DFT results

| crystal | system | functional | remark | result |
|---|---|---|---|---|
| TiO₂ in the rutile structure with 4 P in place of Ti and 1 vacant Ti site for every 16 formula units | lowest arrangement found, stress-free, space group P1 | r²SCAN+rVV10 | not checked against measurements; the rutile cell can't hold a distortion that may lower it | average Ti–ligand bond length 1.917 angstrom; minimum bond length around Ti 1.738 angstrom; effective CN of Ti atoms 5.1; max. Ti displacement from ideal site 0.54 angstrom; average P–ligand bond length 1.542 angstrom; minimum bond length around P 1.513 angstrom |
| anatase-phase TiO₂ with 1 Lu substituted for Ti and 1 H inserted interstitially in a cell of 16 formula units | lowest arrangement found, stress-free, space group Pm | r²SCAN+rVV10 | not checked against measurements | average Ti–ligand bond length 1.945 angstrom; minimum bond length around Ti 1.850 angstrom; effective CN of Ti atoms 5.9; max. Ti displacement from ideal site 0.14 angstrom; average Lu–ligand bond length 2.128 angstrom; minimum bond length around Lu 2.072 angstrom |